Simulation summary

We ran HSE06-D3(BJ)//r2SCAN+rVV10 on the reaction O-H* + BMe3 → O-BMe2* + CH4 (first ligand exchange) on α-cristobalite SiO₂(101) with a single-silanol surface concentration of 4.9 × 10¹⁴ cm⁻² (1.63 nm² cell) (remark: not checked against measurements) and found that its adsorption energy before reaction (negative if bound) is -0.40 eV, its reaction energy (from the separated reactants to the separated products) is -1.54 eV, its reaction energy (from the separated reactants to the adsorbed products, before desorption) is -1.68 eV and its desorption energy of the gaseous product is 0.14 eV. We ran HSE06 (partly with r2SCAN force constants) + T-matrix and Boltzmann transport on substitutional Be on the Ge site (Be_Ge) in zinc-blende Ge₀.₅Si₀.₅ (space group F4̄3m) (ordered model, charge -2, no free-carrier scattering, 1e20 defects/cm³) (remark: the same calculation in r2SCAN missed its lab check on dopants that give free carriers; from a small supercell, whose images affect the defect strongly; the real, disordered material conducts heat much less well) and found that its mean phonon-defect scattering rate from the force-constant change alone (0.5 THz) is 0.0027 ns⁻¹, its mean phonon-defect scattering rate from the force-constant change alone (1 THz) is 0.044 ns⁻¹, its mean phonon-defect scattering rate from the force-constant change alone (1.5 THz) is 0.23 ns⁻¹, its mean phonon-defect scattering rate from the force-constant change alone (2 THz) is 0.90 ns⁻¹, its mean phonon-defect scattering rate from the force-constant change alone (3 THz) is 9.1 ns⁻¹ and its mean phonon-defect scattering rate from the force-constant change alone (4 THz) is 9.4 ns⁻¹. We ran r2SCAN+rVV10 on the reaction As-As + H2O → As-OH + H-As of one molecule with one As-As bond in a-As₂Se₃ (at one 2.55 Å bond picked as typical, with the attacked As bonded to 2 Se and 1 As, and the leaving As to 2 Se and 1 As at angles of 101° and 103° to the bond, with the molecule beside it, before it reacts) (remark: a learned potential made the glass) and found that its Bader charge of the attacked As is 0.38 e, its Bader charge of the leaving As is 0.31 e, its Bader charge of the molecule's O is -1.27 e and its Bader charge of the transferred H is 0.62 e. We ran PBE0-D3(BJ)//ωB97X-D3(BJ) on the gas-phase abstraction Mo(N(CH3)2)4 + OH → Mo(CH3NCH2)(N(CH3)2)3 + H2O (remark: the same calculation in ωB97M-V missed its lab check on activation energies; spin-contaminated; part of the path wasn't followed, so the barrier may be higher) and found that its activation enthalpy at 298 K (from separated reactants, doublet path) is -158.1 kJ/mol. We ran PBE0-D3(BJ)/SMD//B3LYP-D4 on the aqueous cleavage of the Si-N bond of Si(NH2)2(OH)-N(SiH3)2 (a cluster model of silicon nitride) by OH⁻ (3 further explicit waters, etchant at 1 mol/L, associative path) (remark: this method missed its lab check; the change with temperature is unreliable; ωB97M-V's Si-N barriers are far below those from measured etch rates) and found that its log10 of the Eyring rate per bond in s⁻¹ (80 °C, 1 mol/L of etchant) is 3.1. When substitutional Sn on the Ti site (Sn_Ti) in anatase titanium dioxide (space group I4₁/amd) is calculated with DD-RSH-CAM (remark: a charge may not be stable; the carriers may be the host's own), the transition level above valence band (+2/+1) is 1.29 eV and the transition level below conduction band (+2/+1) is 3.37 eV. We ran r2SCAN+rVV10//rev-vdW-DF2 on the reaction CN* → C* + N* on Al/Rh-terminated RhAl(110) (remark: the same calculation in rev-vdW-DF2 missed its lab check) and found that its activation barrier from the adsorbed reactant is 2.87 eV. When an unsupported Ø 1.65 nm nanowire with [010] axial orientation, made of nickel monosilicide (space group Pnma) (60 atoms per repeat, as Ni30Si30, 300 K, current along the wire) is calculated with PBEsol on rescaled r2SCAN geometries (remark: not checked against measurements; partly reconstructed from the ideal cut), the ballistic conductance is 15.3 G₀, the ballistic conductance per cross-sectional area is 0.557 ×10¹⁵ S/m², the ratio to the bulk's ballistic conductance per area is 0.965 and the ratio to the bulk's conductivity (at the same constant relaxation time) is 0.649. When silicon on the boron site in freestanding monolayer h-BN is calculated with r2SCAN+rVV10 (remark: depends on the cell's size; a lower bound, as the guest's own compounds aren't counted; not checked against measurements), the formation energy when neutral (B-rich, with Si from diamond-structure Si) is 2.94 eV and the formation energy when neutral (N-rich, with Si from diamond-structure Si) is 0.26 eV. When the lithium platinum boride LiPt₃B (space group P6̄2m) (r2SCAN structure) is calculated with LAK + Boltzmann transport with a constant mean free path (remark: the same calculation in r2SCAN missed its lab check; so anisotropic that a polycrystal's value can lie far from the mean), the apparent carrier density from the size of the mean Hall coefficient at 295 K is 8.17 ×10²² cm⁻³ and the Hall mobility at 295 K per nm of mean free path is 0.587 cm²/(V s). When the reaction TiCl₄(g) + 4 SiH₃N(CH₃)₂(g) → TiSi₂(s) + 4 CH₃NCH₂(g) + 2 SiCl₂(g) + 8 H₂(g) is calculated with optB88-vdW//rev-vdW-DF2 (remark: this method missed its lab check, putting depositions too far uphill), the electronic reaction energy is 8.75 eV, the reaction free energy with each gas at 1 bar (200 °C) is 2.28 eV, the reaction free energy with each gas at 1 bar (300 °C) is 1.15 eV and the reaction free energy with each gas at 1 bar (400 °C) is 0.00 eV. When the Al-terminated θ-CuAl2(110) / 7 atomic planes of Ti-terminated rock-salt TiN(111) / Al-terminated θ-CuAl2(110) junction (listed from the bottom up, matched at 7:19:7 surface cells, strained by up to 1.8%, each crystal's close-packed rows turned from the last one's by 10° then 10°) is calculated with r²SCAN (remark: this method missed its lab check; an idealized interface), the work of adhesion (between the TiN and the upper CuAl2) is 3.09 J/m². We ran LAK on r2SCAN geometries on Cd-doped GaAs (F-43m, 6.25% of Ga sites substituted, 1.4×10²¹ cm⁻³) (periodic array of neutral dopants, at the undoped r2SCAN lattice, no spin-orbit coupling) (remark: not checked against measurements) and found that its dopant scattering potential for holes (rms matrix element times cell volume, between states 0.78 Å⁻¹ apart and 0.29 eV from the band edge) is 100 eV Å³. When a Ga atom (bonded to 4 O; 3.24 Å from the defect) at interstitial H (charge -1; as H on metal; nearest metals Ga at 1.7 Å, Zn at 1.8 Å, Zn at 2.6 Å, In at 3.0 Å and Ga at 3.1 Å) in amorphous InGaZnO₄ cooled from the melt at 270 K/ps is calculated with LAK on r2SCAN geometries (remark: such values missed their lab check; a learned potential made the glass; usually not the lowest form at this charge), the quadrupole coupling C_Q of ⁷¹Ga is 25.4 MHz. We ran binary-encounter-Bethe (BEB) theory on Hartree-Fock orbitals with an ωB97M-V threshold on gaseous GaH(OEt) (name: ethoxohydridogallium) (remark: not checked against measurements) and found that its total electron-impact ionization cross section at 70 eV is 10.2 Å², its total electron-impact ionization cross section at 100 eV is 10.1 Å², its total electron-impact ionization cross section at 200 eV is 8.26 Å², its total electron-impact ionization cross section at 500 eV is 5.10 Å² and its total electron-impact ionization cross section at 1000 eV is 3.19 Å². We ran ωB97X-D3(BJ) on gaseous In(AsH3) (name: (arsine)indium) and found that its zero-point energy is 0.629 eV, its lowest harmonic wavenumber is 104 cm-1 and its highest harmonic wavenumber is 2292 cm-1. When V_O near the a-SiO₂/a-InGaZnO₄ interface, model 2 (1.8 Å into the amorphous SiO2 from interface 2, at a site bonded to 1 In + 1 Si) is calculated with r²SCAN (remark: one site in one model; shallow levels aren't counted), the stable charge across the gap of amorphous InGaZnO4 is 2 e. We ran rev-vdW-DF2 on the reaction Ni(CH2CHCH2)(Cp)* → Ni(CH2CHCH)(Cp)* + H* on Al/Ni-terminated NiAl(110) precovered with 2.1 CH2CHCH2 per nm² (0.94 nm² cell) and found that its C-H distance in the transition state (breaking bond) is 1.71 Å, its magnitude of the transition state's imaginary frequency (rigid slab) is 683 cm-1, its net Bader charge on the adsorbate in the transition state is -0.56 e and its zero-point correction to the forward barrier is -0.19 eV. We ran optB88-vdW//rev-vdW-DF2 on the conversion of adsorbed TaF₅ and adsorbed AlCl₃ into adsorbed AlCl₃F and adsorbed TaF₄ on Al-terminated Al₃Ta(110) (remark: the same calculation in rev-vdW-DF2 missed its lab check) and found that its activation barrier from the separately adsorbed reactants is 0.29 eV. When Si-Si bond cleavage in SiH(SiH₃)₂-SiH₃ (a cluster model of silicon) by HF₂⁻ in aqueous solution (3 further explicit waters, etchant at 1 mol/L, associative path) is calculated with ωB97M-V/SMD//B3LYP-D4 (remark: this method missed its lab check), the Gibbs energy of the reactant complex relative to the separated reactants (25 °C) is 31.0 kJ/mol, the Gibbs energy of the first transition state relative to the separated reactants (Si-F forms and 2 H transfers, 25 °C) is 71.8 kJ/mol, the Gibbs energy of the intermediate relative to the separated reactants (adduct, 25 °C) is 66.5 kJ/mol, the Gibbs energy of the second transition state relative to the separated reactants (Si-Si breaks and H transfer, 25 °C) is 108.5 kJ/mol and the Gibbs energy of the product complex relative to the separated reactants (25 °C) is -53.9 kJ/mol. We ran HSE06 (partly with r2SCAN force constants) + T-matrix and Boltzmann transport on substitutional Sn on the In site (Sn_In) in ZB indium phosphide (charge +1, no free-carrier scattering, 1e20 defects/cm³) (remark: the same calculation in r2SCAN missed its lab check on dopants that give free carriers; the defect's scattering is probably a little low) and found that its lattice thermal conductivity at 300 K (free paths limited by boundaries to 20 nm) is 4.79 W/(m K), its lattice thermal conductivity at 300 K (free paths limited by boundaries to 100 nm) is 13.0 W/(m K) and its lattice thermal conductivity at 300 K (free paths limited by boundaries to 1000 nm) is 33.6 W/(m K). We ran B2GP-PLYP-D3(BJ)//ωB97X-D3(BJ) on the electron-attachment-induced fragmentation of vapor-phase BFI into BI⁻ and neutral F (remark: not checked against measurements) and found that its thermochemical threshold energy at 0 K is 5.14 eV. We ran r2SCAN+rVV10 on a freestanding (110)-oriented film of rocksalt GaN (Fm-3m, 3 cation layers thick) (bare) (remark: not checked against measurements; unsure, as the film's gap is nearly or fully closed in r2SCAN+rVV10; rough) and found that its energy of a triplet state above the singlet is 0.9 eV. When the reaction Hf(C2H5)3* + F* → Hf vacancy + HfF(C2H5)3(g) at a top Hf atom (originally bonded to 6 F) on HfF4(100) (1.52 nm² cell) is calculated with rev-vdW-DF2//r2SCAN+rVV10 (remark: not checked against measurements), the desorption energy of the etch product is 1.99 eV. We ran vdW-DF2 on CH₃ adsorbed on the bare (0001) facet of Ru (coverage 0.99 per nm², intact) and found that its shortest bond from adsorbate C to surface Ru is 2.42 Å. When the reaction Mo(C6H6)2 → Mo(C6H6)* + C6H6 at a full inhibitor layer of aniline (bound by aniline + OH* → C6H6N* + H2O; 4.5 per nm²), less one molecule per cell, on amorphous Al2O3 with 7.2 OH per nm² (1.11 nm² cell, gas at 10 Pa) is calculated with transition-state theory on HSE06-D3(BJ)//r2SCAN+rVV10 (remark: not checked against measurements; from a constrained structure, not a true saddle; one patch of a glass that a learned potential made; the constraint may raise the top; the slab has a lower form; with estimated vibrations), the log10 of the rate constant of the reaction from the adsorbed state in s⁻¹ (250 °C) is -34.3. When an ordered monolayer of the thiol C18H38S (R-SH → RS* + ½ H2, R = octadecyl) on pristine Pt(111) is calculated with optB88-vdW on rev-vdW-DF2 geometries (remark: not checked against measurements; a small difference, which magnifies errors), the reaction energy per added molecule (on going from 3.75 to 4.28 per nm², negative if favourable) is -3.0 eV and the reaction energy per added molecule (on going from 4.28 to 5.00 per nm², negative if favourable) is -2.3 eV. We ran DFT-LDA on a superlattice built from repeated rutile TiO₂/HfO₂ (001) bilayers (3 and 1 cation planes in turn, stress-free, space group Imma, the ideal rutile cell's axes a ≤ b, single domain at 0 K and fixed strain) (remark: the same calculation in r2SCAN+rVV10 missed its lab check; undoped rutile TiO2 comes out much too soft) and found that its mean static permittivity is 108, its static permittivity normal to the layers is 195, its static permittivity along a is 64.6, its static permittivity along b is 64.6 and its static permittivity along c is 195. We ran r2SCAN-D4//ωB97X-D3(BJ) on gas-phase AlCl₂(AsH₃) fragmentation yielding AlCl₂ and AsH₃ (remark: not checked against measurements) and found that its bond dissociation energy at 0 K is 0.44 eV. We ran r2SCAN+SOC on cubic perovskite BaNbO₃ (space group Pm3̄m) (r2SCAN structure) and found that its mean Fermi velocity is 6.76 ×10⁵ m/s. We ran r2SCAN + Boltzmann transport with a constant relaxation time on NiAs-type ScTe (space group P63/mmc) (r2SCAN structure) (remark: this method missed its lab check on Hall coefficients for a constant mean free path; without dispersion, so weakly bound layers or chains may lie too far apart; so anisotropic that a polycrystal's value can lie far from the mean) and found that its ordinary weak-field Hall coefficient at 295 K (negative if electron-like) (field along a) is -1.51 ×10⁻¹⁰ m³/C, its ordinary weak-field Hall coefficient at 295 K (negative if electron-like) (field along c) is 8.91 ×10⁻¹⁰ m³/C and its ordinary weak-field Hall coefficient at 295 K (negative if electron-like) (averaged over directions) is 1.97 ×10⁻¹⁰ m³/C. When gaseous GeMeF2 (name: difluoro(methyl)germanium) is calculated with PBE0-D3(BJ)//ωB97X-D3(BJ) (remark: not checked against measurements), the vertical ionization energy is 9.46 eV, the adiabatic ionization energy is 8.28 eV, the vertical electron affinity is 1.72 eV, the adiabatic electron affinity is 2.38 eV and the anion vertical detachment energy is 2.83 eV.